| crystal | case | functional | remark | result |
|---|---|---|---|---|
| homogeneous gas-phase protolytic reaction between WCl5F and HF producing WCl4F2 and HCl | - | transition-state theory with Eckart tunneling on r2SCAN-D4//ωB97X-D3(BJ) | the same calculation in ωB97M-V missed its lab check on rates | log₁₀ of the second-order rate constant (cm³ molecule⁻¹ s⁻¹) in the infinite-pressure limit at 100 °C -22.6; log₁₀ of the second-order rate constant (cm³ molecule⁻¹ s⁻¹) in the infinite-pressure limit at 200 °C -20.6; log₁₀ of the second-order rate constant (cm³ molecule⁻¹ s⁻¹) in the infinite-pressure limit at 300 °C -19.3; log₁₀ of the second-order rate constant (cm³ molecule⁻¹ s⁻¹) in the infinite-pressure limit at 400 °C -18.3 |
| gas-phase addition of H2S to WOF4 to form W(OH)(SH)F4 | - | transition-state theory with Eckart tunneling on PW6B95-D3(BJ)//ωB97X-D3(BJ) | not checked against measurements; may be far slower at low pressure | log₁₀ of the second-order rate constant (cm³ molecule⁻¹ s⁻¹) in the infinite-pressure limit at 100 °C -27.8; log₁₀ of the second-order rate constant (cm³ molecule⁻¹ s⁻¹) in the infinite-pressure limit at 200 °C -24.8; log₁₀ of the second-order rate constant (cm³ molecule⁻¹ s⁻¹) in the infinite-pressure limit at 300 °C -22.7; log₁₀ of the second-order rate constant (cm³ molecule⁻¹ s⁻¹) in the infinite-pressure limit at 400 °C -21.3 |
| the gas-phase protolysis MoF5 + H2O2 → Mo(OOH)F4 + HF | - | transition-state theory with Eckart tunneling on PW6B95-D3(BJ)//ωB97X-D3(BJ) | the same calculation in ωB97M-V missed its lab check on rates | log₁₀ of the second-order rate constant (cm³ molecule⁻¹ s⁻¹) in the infinite-pressure limit at 100 °C -15.1; log₁₀ of the second-order rate constant (cm³ molecule⁻¹ s⁻¹) in the infinite-pressure limit at 200 °C -15.0; log₁₀ of the second-order rate constant (cm³ molecule⁻¹ s⁻¹) in the infinite-pressure limit at 300 °C -14.9; log₁₀ of the second-order rate constant (cm³ molecule⁻¹ s⁻¹) in the infinite-pressure limit at 400 °C -14.8 |
| homogeneous gas-phase protolytic reaction between SiH2(OCH3)2 and H2 producing SiH3OCH3 and CH3OH | - | transition-state theory with Eckart tunneling on r2SCAN-D4//ωB97X-D3(BJ) | the same calculation in ωB97M-V missed its lab check on rates | log₁₀ of the second-order rate constant (cm³ molecule⁻¹ s⁻¹) in the infinite-pressure limit at 100 °C -40.9; log₁₀ of the second-order rate constant (cm³ molecule⁻¹ s⁻¹) in the infinite-pressure limit at 200 °C -34.8; log₁₀ of the second-order rate constant (cm³ molecule⁻¹ s⁻¹) in the infinite-pressure limit at 300 °C -30.8; log₁₀ of the second-order rate constant (cm³ molecule⁻¹ s⁻¹) in the infinite-pressure limit at 400 °C -28.0 |
| gas-phase reaction Ru(dmpd)2 + Si(OH)(NH2)3 → Ru(OSi(NH2)3)(dmpd) + Hdmpd | second reactant: a molecular model of a silanol on nitride; surface modeled: silicon nitride; Hdmpd: 2,4-dimethyl-1,3-pentadiene, dmpd: 2,4-dimethylpentadienyl | transition-state theory with Eckart tunneling on r2SCAN-D4//ωB97X-D3(BJ) | not checked against measurements | log₁₀ of the second-order rate constant (cm³ molecule⁻¹ s⁻¹) in the infinite-pressure limit at 100 °C -21.3; log₁₀ of the second-order rate constant (cm³ molecule⁻¹ s⁻¹) in the infinite-pressure limit at 200 °C -20.2; log₁₀ of the second-order rate constant (cm³ molecule⁻¹ s⁻¹) in the infinite-pressure limit at 300 °C -19.5; log₁₀ of the second-order rate constant (cm³ molecule⁻¹ s⁻¹) in the infinite-pressure limit at 400 °C -19.0 |
| homogeneous gas-phase protolytic reaction between W(NH2)3Cl3 and NH3 producing W(NH2)4Cl2 and HCl | - | transition-state theory with Eckart tunneling on ωB97M-V//ωB97X-D3(BJ) (ωB97X-V for some structures) | this method missed its lab check on rates | log₁₀ of the second-order rate constant (cm³ molecule⁻¹ s⁻¹) in the infinite-pressure limit at 100 °C -17.0; log₁₀ of the second-order rate constant (cm³ molecule⁻¹ s⁻¹) in the infinite-pressure limit at 200 °C -16.1; log₁₀ of the second-order rate constant (cm³ molecule⁻¹ s⁻¹) in the infinite-pressure limit at 300 °C -15.6; log₁₀ of the second-order rate constant (cm³ molecule⁻¹ s⁻¹) in the infinite-pressure limit at 400 °C -15.2 |
| gas-phase protolysis MoCp2Cl2 + HCOOH → Mo(HCOO)CpCl2 + CpH | - | transition-state theory with Eckart tunneling on PBE0-D3(BJ)//ωB97X-D3(BJ) | the same calculation in ωB97M-V missed its lab check on rates; needs a change of spin, so may be far slower; another path, which needs no crossing of spins, may set the rate | base-10 logarithm of the bimolecular rate constant in cm³ molecule⁻¹ s⁻¹ for the triplet path at 100 °C in the high-pressure limit -28.5; base-10 logarithm of the bimolecular rate constant in cm³ molecule⁻¹ s⁻¹ for the triplet path at 200 °C in the high-pressure limit -25.6; base-10 logarithm of the bimolecular rate constant in cm³ molecule⁻¹ s⁻¹ for the triplet path at 300 °C in the high-pressure limit -23.7; base-10 logarithm of the bimolecular rate constant in cm³ molecule⁻¹ s⁻¹ for the triplet path at 400 °C in the high-pressure limit -22.2 |
| the gas-phase ligand exchange Ir(acac)(cod) + BCl3 → Ir(cod)Cl + BCl2OC(CH3)(CHC(CH3)(O)) | acac: acetylacetonate, cod: 1,5-cyclooctadiene | transition-state theory with Eckart tunneling on PW6B95-D3(BJ)//ωB97X-D3(BJ) | not checked against measurements; overstated, as the saddle lies below the reactants | log₁₀ of the second-order rate constant (cm³ molecule⁻¹ s⁻¹) in the infinite-pressure limit at 100 °C -15.9; log₁₀ of the second-order rate constant (cm³ molecule⁻¹ s⁻¹) in the infinite-pressure limit at 200 °C -15.8; log₁₀ of the second-order rate constant (cm³ molecule⁻¹ s⁻¹) in the infinite-pressure limit at 300 °C -15.7; log₁₀ of the second-order rate constant (cm³ molecule⁻¹ s⁻¹) in the infinite-pressure limit at 400 °C -15.6 |
| gas-phase reaction CH3CH2SH + SiCl(OSiH3)3 → HCl + Si(OSiH3)3(SCH2CH3) | second reactant: a molecular model of a chloride; surface modeled: silica | transition-state theory with Eckart tunneling on PW6B95-D3(BJ)//ωB97X-D3(BJ) | not checked against measurements | log₁₀ of the second-order rate constant (cm³ molecule⁻¹ s⁻¹) in the infinite-pressure limit at 100 °C -30.8; log₁₀ of the second-order rate constant (cm³ molecule⁻¹ s⁻¹) in the infinite-pressure limit at 200 °C -27.8; log₁₀ of the second-order rate constant (cm³ molecule⁻¹ s⁻¹) in the infinite-pressure limit at 300 °C -25.8; log₁₀ of the second-order rate constant (cm³ molecule⁻¹ s⁻¹) in the infinite-pressure limit at 400 °C -24.3 |
| the gas-phase abstraction MoO2(acac)2 + CH3 → MoO2(CH3C(O)CHC(CH2)O)(acac) + CH4 | acac: acetylacetonate | transition-state theory with Eckart tunneling on PBE0-D3(BJ)//ωB97X-D3(BJ) | not checked against measurements | log₁₀ of the second-order rate constant (cm³ molecule⁻¹ s⁻¹) in the infinite-pressure limit at 100 °C -15.7; log₁₀ of the second-order rate constant (cm³ molecule⁻¹ s⁻¹) in the infinite-pressure limit at 200 °C -15.3; log₁₀ of the second-order rate constant (cm³ molecule⁻¹ s⁻¹) in the infinite-pressure limit at 300 °C -15.0; log₁₀ of the second-order rate constant (cm³ molecule⁻¹ s⁻¹) in the infinite-pressure limit at 400 °C -14.7 |
| homogeneous gas-phase protolytic reaction between SiI2(OCH3)2 and HI producing SiI3OCH3 and CH3OH | - | transition-state theory with Eckart tunneling on ωB97M-V//ωB97X-D3(BJ) | this method missed its lab check on rates | log₁₀ of the second-order rate constant (cm³ molecule⁻¹ s⁻¹) in the infinite-pressure limit at 100 °C -26.8; log₁₀ of the second-order rate constant (cm³ molecule⁻¹ s⁻¹) in the infinite-pressure limit at 200 °C -24.1; log₁₀ of the second-order rate constant (cm³ molecule⁻¹ s⁻¹) in the infinite-pressure limit at 300 °C -22.4; log₁₀ of the second-order rate constant (cm³ molecule⁻¹ s⁻¹) in the infinite-pressure limit at 400 °C -21.1 |
| gas-phase abstraction MoO2(acac)2 + OH → MoO2(CH3C(O)CHC(CH2)O)(acac) + H2O | acac: acetylacetonate | transition-state theory with Eckart tunneling on ωB97M-V//ωB97X-D3(BJ) | not checked against measurements; overstated, as the saddle lies below the reactants | log₁₀ of the second-order rate constant (cm³ molecule⁻¹ s⁻¹) in the infinite-pressure limit at 100 °C -12.8; log₁₀ of the second-order rate constant (cm³ molecule⁻¹ s⁻¹) in the infinite-pressure limit at 200 °C -12.9; log₁₀ of the second-order rate constant (cm³ molecule⁻¹ s⁻¹) in the infinite-pressure limit at 300 °C -13.0; log₁₀ of the second-order rate constant (cm³ molecule⁻¹ s⁻¹) in the infinite-pressure limit at 400 °C -13.0 |
| homogeneous gas-phase protolytic reaction between SnClI and HI producing SnI2 and HCl | - | transition-state theory with Eckart tunneling on CCSD(T)//ωB97X-D3(BJ) | the same calculation in ωB97M-V missed its lab check on rates; overstated, as the saddle lies below the reactants; its basis overbinds saddles with such heavy atoms, so the barrier is probably too low | log₁₀ of the second-order rate constant (cm³ molecule⁻¹ s⁻¹) in the infinite-pressure limit at 100 °C -12.5; log₁₀ of the second-order rate constant (cm³ molecule⁻¹ s⁻¹) in the infinite-pressure limit at 200 °C -12.7; log₁₀ of the second-order rate constant (cm³ molecule⁻¹ s⁻¹) in the infinite-pressure limit at 300 °C -12.8; log₁₀ of the second-order rate constant (cm³ molecule⁻¹ s⁻¹) in the infinite-pressure limit at 400 °C -12.8 |
| homogeneous gas-phase protolytic reaction between WOCl2I2 and HI producing WOClI3 and HCl | - | transition-state theory with Eckart tunneling on PBE0-D3(BJ)//ωB97X-D3(BJ) | the same calculation in ωB97M-V missed its lab check on rates | log₁₀ of the second-order rate constant (cm³ molecule⁻¹ s⁻¹) in the infinite-pressure limit at 100 °C -19.3; log₁₀ of the second-order rate constant (cm³ molecule⁻¹ s⁻¹) in the infinite-pressure limit at 200 °C -18.0; log₁₀ of the second-order rate constant (cm³ molecule⁻¹ s⁻¹) in the infinite-pressure limit at 300 °C -17.2; log₁₀ of the second-order rate constant (cm³ molecule⁻¹ s⁻¹) in the infinite-pressure limit at 400 °C -16.6 |
| gas-phase protolysis Ir(CH2CHCHCH2)Cp + HI → Ir(CH2CHCHCH2)I + CpH | - | transition-state theory with Eckart tunneling on PW6B95-D3(BJ)//ωB97X-D3(BJ) | the same calculation in ωB97M-V missed its lab check on rates | log₁₀ of the second-order rate constant (cm³ molecule⁻¹ s⁻¹) in the infinite-pressure limit at 100 °C -27.0; log₁₀ of the second-order rate constant (cm³ molecule⁻¹ s⁻¹) in the infinite-pressure limit at 200 °C -24.1; log₁₀ of the second-order rate constant (cm³ molecule⁻¹ s⁻¹) in the infinite-pressure limit at 300 °C -22.3; log₁₀ of the second-order rate constant (cm³ molecule⁻¹ s⁻¹) in the infinite-pressure limit at 400 °C -20.9 |
| gas-phase protolysis MoHCp2I + HI → MoCp2I2 + H2 | - | transition-state theory with Eckart tunneling on PW6B95-D3(BJ)//ωB97X-D3(BJ) | the same calculation in ωB97M-V missed its lab check on rates | log₁₀ of the second-order rate constant (cm³ molecule⁻¹ s⁻¹) in the infinite-pressure limit at 100 °C -24.8; log₁₀ of the second-order rate constant (cm³ molecule⁻¹ s⁻¹) in the infinite-pressure limit at 200 °C -22.3; log₁₀ of the second-order rate constant (cm³ molecule⁻¹ s⁻¹) in the infinite-pressure limit at 300 °C -20.6; log₁₀ of the second-order rate constant (cm³ molecule⁻¹ s⁻¹) in the infinite-pressure limit at 400 °C -19.4 |
| homogeneous gas-phase protolytic reaction between W(NH2)3Cl2 and NH3 producing W(NH2)4Cl and HCl | - | transition-state theory with Eckart tunneling on PW6B95-D3(BJ)//ωB97X-D3(BJ) | the same calculation in ωB97M-V missed its lab check on rates; strong spin-orbit coupling is left out | log₁₀ of the second-order rate constant (cm³ molecule⁻¹ s⁻¹) in the infinite-pressure limit at 100 °C -18.6; log₁₀ of the second-order rate constant (cm³ molecule⁻¹ s⁻¹) in the infinite-pressure limit at 200 °C -17.5; log₁₀ of the second-order rate constant (cm³ molecule⁻¹ s⁻¹) in the infinite-pressure limit at 300 °C -16.7; log₁₀ of the second-order rate constant (cm³ molecule⁻¹ s⁻¹) in the infinite-pressure limit at 400 °C -16.2 |
| gas-phase reaction of AlH(CH3)2 with CH3C(O)OH giving AlH(CH3C(O)O)(CH3) and CH4 | - | transition-state theory with Eckart tunneling on ωB97M-V//ωB97X-D3(BJ) | this method missed its lab check on rates; in ωB97M-V at 300 °C it's limited by collisions, so only an upper bound; overstated, as the saddle lies below the reactants | log₁₀ of the second-order rate constant (cm³ molecule⁻¹ s⁻¹) in the infinite-pressure limit at 100 °C -9.4; log₁₀ of the second-order rate constant (cm³ molecule⁻¹ s⁻¹) in the infinite-pressure limit at 200 °C -9.3; log₁₀ of the second-order rate constant (cm³ molecule⁻¹ s⁻¹) in the infinite-pressure limit at 300 °C -9.3; log₁₀ of the second-order rate constant (cm³ molecule⁻¹ s⁻¹) in the infinite-pressure limit at 400 °C -9.5 |
| vapor-phase conversion of RhCl3 into Rh(SiH3)2Cl3 via Si2H6 oxidative addition | - | transition-state theory with Eckart tunneling on PBE0-D3(BJ)//ωB97X-D3(BJ) | the same calculation in ωB97M-V missed its lab check on rates; in ωB97M-V at 300 °C it's limited by collisions, so only an upper bound; a ground state's spin is unsure; one step's saddle wasn't found in DFT; needs a change of spin, so may be far slower; overstated, as the saddle lies below the reactants; may be far slower at low pressure; a path in another spin may be far faster | base-10 logarithm of the bimolecular rate constant in cm³ molecule⁻¹ s⁻¹ for the triplet path at 100 °C in the high-pressure limit -9.5; base-10 logarithm of the bimolecular rate constant in cm³ molecule⁻¹ s⁻¹ for the triplet path at 200 °C in the high-pressure limit -9.4; base-10 logarithm of the bimolecular rate constant in cm³ molecule⁻¹ s⁻¹ for the triplet path at 300 °C in the high-pressure limit -9.4; base-10 logarithm of the bimolecular rate constant in cm³ molecule⁻¹ s⁻¹ for the triplet path at 400 °C in the high-pressure limit -9.4 |
| homogeneous gas-phase protolytic reaction between SiHCl(CH3)2 and HCl producing SiHCl2CH3 and CH4 | - | transition-state theory with Eckart tunneling on PBE0-D3(BJ)//ωB97X-D3(BJ) | the same calculation in ωB97M-V missed its lab check on rates | log₁₀ of the second-order rate constant (cm³ molecule⁻¹ s⁻¹) in the infinite-pressure limit at 100 °C -33.1; log₁₀ of the second-order rate constant (cm³ molecule⁻¹ s⁻¹) in the infinite-pressure limit at 200 °C -28.9; log₁₀ of the second-order rate constant (cm³ molecule⁻¹ s⁻¹) in the infinite-pressure limit at 300 °C -26.2; log₁₀ of the second-order rate constant (cm³ molecule⁻¹ s⁻¹) in the infinite-pressure limit at 400 °C -24.2 |
| the gas-phase silylation TaI5 + Si2Cl6 → Ta(SiCl3)I4 + SiCl3I | - | transition-state theory with Eckart tunneling on r2SCAN-D4//ωB97X-D3(BJ) | not checked against measurements | log₁₀ of the second-order rate constant (cm³ molecule⁻¹ s⁻¹) in the infinite-pressure limit at 100 °C -43.9; log₁₀ of the second-order rate constant (cm³ molecule⁻¹ s⁻¹) in the infinite-pressure limit at 200 °C -38.1; log₁₀ of the second-order rate constant (cm³ molecule⁻¹ s⁻¹) in the infinite-pressure limit at 300 °C -34.2; log₁₀ of the second-order rate constant (cm³ molecule⁻¹ s⁻¹) in the infinite-pressure limit at 400 °C -31.5 |
| RuOF4 + SiCl4 → RuOClF3 + SiCl3F (gas-phase ligand exchange) | - | transition-state theory with Eckart tunneling on CCSD(T)//ωB97X-D3(BJ) | not checked against measurements; its basis overbinds saddles with such heavy atoms, so the barrier is probably too low | log₁₀ of the second-order rate constant (cm³ molecule⁻¹ s⁻¹) in the infinite-pressure limit at 100 °C -22.5; log₁₀ of the second-order rate constant (cm³ molecule⁻¹ s⁻¹) in the infinite-pressure limit at 200 °C -20.9; log₁₀ of the second-order rate constant (cm³ molecule⁻¹ s⁻¹) in the infinite-pressure limit at 300 °C -19.8; log₁₀ of the second-order rate constant (cm³ molecule⁻¹ s⁻¹) in the infinite-pressure limit at 400 °C -19.0 |
| the gas-phase protolysis MgCp2 + N2H4 → Mg(NH2NH)Cp + CpH | - | transition-state theory with Eckart tunneling on ωB97M-V//ωB97X-D3(BJ) | this method missed its lab check on rates | log₁₀ of the second-order rate constant (cm³ molecule⁻¹ s⁻¹) in the infinite-pressure limit at 100 °C -23.7; log₁₀ of the second-order rate constant (cm³ molecule⁻¹ s⁻¹) in the infinite-pressure limit at 200 °C -21.6; log₁₀ of the second-order rate constant (cm³ molecule⁻¹ s⁻¹) in the infinite-pressure limit at 300 °C -20.1; log₁₀ of the second-order rate constant (cm³ molecule⁻¹ s⁻¹) in the infinite-pressure limit at 400 °C -19.0 |
| gas-phase protolysis MoO2(acac)2 + HN(CH3)2 → MoO2(N(CH3)2)(acac) + Hacac | Hacac: acetylacetone (enol), acac: acetylacetonate | transition-state theory with Eckart tunneling on PBE0-D3(BJ)//ωB97X-D3(BJ) | the same calculation in ωB97M-V missed its lab check on rates | log₁₀ of the second-order rate constant (cm³ molecule⁻¹ s⁻¹) in the infinite-pressure limit at 100 °C -17.2; log₁₀ of the second-order rate constant (cm³ molecule⁻¹ s⁻¹) in the infinite-pressure limit at 200 °C -16.8; log₁₀ of the second-order rate constant (cm³ molecule⁻¹ s⁻¹) in the infinite-pressure limit at 300 °C -16.5; log₁₀ of the second-order rate constant (cm³ molecule⁻¹ s⁻¹) in the infinite-pressure limit at 400 °C -16.3 |